DFT results

PBEsol, harmonic predicts that Li<sub>8</sub>SrSn in R3m, no. 160 (element: Sr) has a PBEsol frequency of the lowest zone-center optical mode (imaginary given as negative) of 45 cm^-1, a highest Γ-point phonon frequency without LO-TO splitting (PBEsol) of 358 cm^-1, a PBEsol-calculated frequency of the lowest-lying cell-doubling phonon (negative for an unstable mode) of 26 cm^-1, a most negative phonon frequency (PBEsol, 0 if no imaginary modes) of 0 cm^-1, a maximum phonon frequency (PBEsol) of 378 cm^-1 and a centroid of the PBEsol phonon density of states of 212 cm^-1.